Simulation summary

We ran RPBE on r²SCAN geometries on a substitutional rhodium impurity at the carbon site in hafnium monocarbide (Fm$\bar{3}$m) (remark: not checked against measurements) and found that its dissolution energy of Rh with bulk Rh and diamond as reference states is 4.67 eV.
We ran PBE0-D3(BJ) on r²SCAN+rVV10 geometries on one N2 molecule in amorphous TiO2 (at one cell's lowest site, centred 2.51 Å from the nearest atom of the undisturbed glass, closest contact N to O 2.66 Å) (remark: not checked against measurements; a learned potential made the glass) and found that its solution energy (relative to the free gas, negative if bound) is 0.31 eV.
We ran optB86b-vdW on r²SCAN geometries on a substitutional palladium impurity at the osmium site in OsAl (Pm$\bar{3}$m) (rich limits from the elemental reference phases or the onset of spontaneous vacancy formation, neglecting secondary compound phases) (remark: not checked against measurements) and found that its solution energy of Pd under Os-rich conditions, relative to bulk Pd is -1.16 eV and its solution energy of Pd under Al-rich conditions, relative to bulk Pd is -1.90 eV.
We ran r2SCAN on interstitial Br in AuAl2 (Fm-3m) (most stable site, Br next to 4 Al and 1 Au, host Au displaced off the lattice sites, Br taken from Br2 gas) (remark: not checked against measurements; the lowest interstitial has a host atom off its site, which may take a high barrier to reach; in the undisturbed crystal it would dissolve less, bind to vacancies much more strongly and perhaps move faster) and found that its solution energy without ZPE correction is 2.96 eV and its ZPE-corrected solution energy is 2.97 eV.
We ran optB86b-vdW on r²SCAN geometries on a substitutional molybdenum impurity at the aluminum site in Ru$_{2}$Al$_{3}$ (I4/mmm) (lowest of the nonequivalent sites, elemental-reference or zero-vacancy-energy bounds for the rich limits, equilibrium with other compounds disregarded) (remark: not checked against measurements) and found that its solution energy of Mo under Ru-rich conditions, relative to bulk Mo is 0.09 eV and its solution energy of Mo under Al-rich conditions, relative to bulk Mo is 1.21 eV.
When an interstitial Ta atom in OSG (SiCOH) with two methyl groups per three Si atoms (+1 charge state, Fermi level at the middle of the gap, averaged over supercells using the most stable site in each) is calculated with r2SCAN (remark: not checked against measurements; the glass is a bond-switching model), the formation energy in the Ta-rich limit (bulk Ta reference) is 3.73 eV and the solution energy referenced to the isolated Ta atom is -4.19 eV.
We ran PBEsol on r²SCAN geometries on chromium in an interstitial position in tantalum disilicide (P6$_{2}$22) (remark: not checked against measurements) and found that its Cr defect formation energy (reference: elemental bulk Cr) is 2.98 eV.
When K on Ta's site in TaB2 (P6/mmm) is calculated with optB86b-vdW on r²SCAN geometries (remark: not checked against measurements), the dissolution energy of K with elemental bulk K and Ta as reference states is 4.15 eV.
We ran PBEsol on r²SCAN geometries on a substitutional gold impurity at the carbon site in niobium(IV) carbide (Fm$\bar{3}$m) (remark: not checked against measurements; the ideal crystal is unstable in this method) and found that its dissolution energy of Au with bulk Au and diamond as reference states is 4.30 eV.
We ran PBEsol on r²SCAN geometries on a substitutional gold impurity at the nitrogen site in divanadium nitride (P$\bar{3}$1m) (most stable of the symmetry-inequivalent sites) (remark: not checked against measurements) and found that its dissolution energy of Au with bulk Au and N$_{2}$ as reference states is 8.28 eV.
When an Mg atom inserted into amorphous Si$_{4}$O$_{5}$N$_{2}$ (+2 charge state, Fermi level at the middle of the gap, averaged over supercells using the most stable site in each) is calculated with r2SCAN (remark: not checked against measurements; a learned potential made the glass), the formation energy in the Mg-rich limit (bulk Mg reference) is 0.44 eV and the solution energy referenced to the isolated Mg atom is -1.27 eV.
When boron in an interstitial position in platinum dialuminide (Fm$\bar{3}$m) (most stable site, B takes a site of Pt and pushes that atom out, B next to 8 Al, host Pt displaced off the lattice sites, B taken from α-rhombohedral B) is calculated with r2SCAN (remark: not checked against measurements; the lowest interstitial has a host atom off its site, which may take a high barrier to reach; in the undisturbed crystal it would dissolve less, bind to vacancies much more strongly and perhaps move faster), the solution energy without ZPE correction is 1.47 eV.
When O trapped at a vacancy of Nb in niobium diboride (P6/mmm) (O neighboring 2 B, incl. Nb vacancy formation, μ_O from H$_{2}$O with H$_{2}$ as product, μ_Nb from pure Nb) is calculated with r2SCAN (remark: not checked against measurements; the real crystal is probably full of vacancies, unlike this ideal one), the solution energy without ZPE correction is 4.25 eV and the ZPE-corrected solution energy is 4.06 eV.
When Sc on Si's site in RuSi (Pm-3m) (rich limits set by the pure elements or spontaneous vacancies, ignoring other compounds) is calculated with PBEsol on r²SCAN geometries (remark: not checked against measurements), the solution energy of Sc under Ru-rich conditions, relative to bulk Sc is -1.62 eV and the solution energy of Sc under Si-rich conditions, relative to bulk Sc is -0.70 eV.
When a substitutional yttrium impurity at the titanium site in titanium disilicide (Cmcm) is calculated with optB86b-vdW on r²SCAN geometries (remark: not checked against measurements), the dissolution energy of Y with elemental bulk Y and Ti as reference states is 1.00 eV.
When a substitutional beryllium impurity at the silicon site in trinickel silicide (Pm$\bar{3}$m) (rich limits from the elemental reference phases or the onset of spontaneous vacancy formation, neglecting secondary compound phases) is calculated with r2SCAN (remark: not checked against measurements), the solution energy of Be under Ni-rich conditions, relative to bulk Be is -0.60 eV and the solution energy of Be under Si-rich conditions, relative to bulk Be is 1.14 eV.
When Br trapped at a vacancy of Mo in trimolybdenum silicide (Pm$\bar{3}$n) (Br with 6 Mo and 3 Si neighbors, incl. Mo vacancy formation, μ_Br from HBr with H$_{2}$ as product, μ_Mo from pure Mo) is calculated with r2SCAN (remark: not checked against measurements), the solution energy without ZPE correction is 5.59 eV and the ZPE-corrected solution energy is 5.60 eV.
We ran optB86b-vdW on r²SCAN geometries on interstitial Rh in VN (P-6m2) (remark: not checked against measurements) and found that its Rh defect formation energy (reference: elemental bulk Rh) is 12.20 eV.
We ran PBEsol on rescaled r²SCAN geometries on Cl trapped at a vacancy of B in zirconium boride (P6/mmm) (Cl with 3 B and 6 Zr neighbors, incl. B vacancy formation, μ_Cl from HCl with H$_{2}$ as product, μ_B from pure B) (remark: not checked against measurements) and found that its solution energy without ZPE correction is 8.27 eV and its energy of dissolution (r2SCAN ZPVE included) is 8.26 eV.
We ran optB86b-vdW on r²SCAN geometries on a substitutional germanium impurity at the silicon site in rhodium monosilicide (Pnma) (rich limits from the elemental reference phases or the onset of spontaneous vacancy formation, neglecting secondary compound phases) (remark: not checked against measurements) and found that its solution energy of Ge under Rh-rich conditions, relative to bulk Ge is -0.99 eV and its solution energy of Ge under Si-rich conditions, relative to bulk Ge is 0.57 eV.
When one Ne atom in MgAl$_{2}$O$_{4}$ glass (min.-energy site, 1 cell, d(center–nearest atom) = 2.65 Å in pristine glass, min. contact d(Ne···O) = 2.70 Å) is calculated with rev-vdW-DF2 on r²SCAN+rVV10 geometries (remark: not checked against measurements; a learned potential made the glass), the solution energy (relative to the free gas, negative if bound) is 0.11 eV.
We ran PBEsol on r²SCAN geometries on a substitutional rhodium impurity at the nickel site in nickel monosilicide (Pnma) (remark: not checked against measurements) and found that its dissolution energy of Rh with elemental bulk Rh and Ni as reference states is -0.50 eV.
When a substitutional cobalt impurity at the boron site in hafnium diboride (P6/mmm) (rich limits from the elemental reference phases or the onset of spontaneous vacancy formation, neglecting secondary compound phases) is calculated with optB86b-vdW on r²SCAN geometries (remark: not checked against measurements; may not be converged with the cell's size), the solution energy of Co under Hf-rich conditions, relative to bulk Co is 1.12 eV and the solution energy of Co under B-rich conditions, relative to bulk Co is 2.69 eV.
When one H2 molecule in SnO$_{2}$ glass (min.-energy site, 1 cell, d(center–nearest atom) = 2.42 Å in pristine glass, min. contact d(H···O) = 2.08 Å) is calculated with rev-vdW-DF2 on r²SCAN+rVV10 geometries (remark: not checked against measurements; a learned potential made the glass; for the intact gas, which may also react with the glass), the solution energy (relative to the free gas, negative if bound) is 0.11 eV.
We ran r²SCAN+rVV10 on rescaled r²SCAN geometries on I trapped at a vacancy of Si in titanium monosilicide (Pnma) (I with 7 Ti and 3 Si neighbors, including Si vacancy formation, chemical potentials from gaseous I2 for I and the pure element for Si) (remark: not checked against measurements) and found that its solution energy without ZPE correction is 4.22 eV and its energy of dissolution (r2SCAN ZPVE included) is 4.24 eV.
We ran HSE06 on r²SCAN geometries on an Ir atom inserted into amorphous GeSe$_{2}$ (-1 charge state, Fermi level at the middle of the gap, averaged over supercells using the most stable site in each) (remark: not checked against measurements; a learned potential made the glass; the guest binds to a flaw of the glass in some cells) and found that its solution energy referenced to the isolated Ir atom is -7.14 eV.
We ran RPBE on rescaled r²SCAN geometries on interstitial C in Nb2N (P-31m) (most stable site, C taken from CH4 with release of H2) (remark: not checked against measurements; the lowest interstitial has a host atom off its site, which may take a high barrier to reach; in the undisturbed crystal it would dissolve less, bind to vacancies more strongly and perhaps move faster) and found that its solution energy without ZPE correction is 1.00 eV and its energy of dissolution (r2SCAN ZPVE included) is 0.47 eV.
We ran optB86b-vdW on r²SCAN geometries on tin in an interstitial position in Ti$_{2}$AlC (P6$_{3}$/mmc) (remark: not checked against measurements; it pushes an atom of Al off its site) and found that its Sn defect formation energy (reference: elemental bulk Sn) is 0.25 eV.
We ran DD-PBE0 on r²SCAN geometries on an added strontium atom in sp²-hybridized amorphous BN (net charge 0, mean of per-cell minimum-energy sites) (remark: not checked against measurements; the glass is a bond-switching model; the glass settled further in some cells) and found that its solution energy referenced to the isolated Sr atom is -3.58 eV.
We ran r2SCAN on an extra Sb atom in amorphous Ni55W45 (relaxed from the largest voids, mean over sites) (remark: not checked against measurements; a learned potential made the glass) and found that its formation energy in the Sb-rich limit (bulk Sb reference) is 0.80 eV and its dissolution energy at the saddle point of the lowest-barrier hop, relative to bulk Sb is 2.68 eV.
When an Ge atom inserted into amorphous Ta$_{3}$N$_{5}$ (+2 charge state, Fermi level at the middle of the gap, averaged over supercells using the most stable site in each) is calculated with r2SCAN (remark: not checked against measurements; a learned potential made the glass; charge or spin leaves the guest in some cells), the formation energy in the Ge-rich limit (bulk Ge reference) is -0.66 eV and the solution energy referenced to the isolated Ge atom is -4.53 eV.
We ran r²SCAN+rVV10 on rescaled r²SCAN geometries on I trapped at a vacancy of O in iridium dioxide (P4$_{2}$/mnm) (I coordinated by 4 Ir and 6 O, vacancy formation energy included, I from HI releasing H$_{2}$, removed O referenced to elemental O) (remark: not checked against measurements) and found that its solution energy without ZPE correction is 7.44 eV and its energy of dissolution (r2SCAN ZPVE included) is 7.48 eV.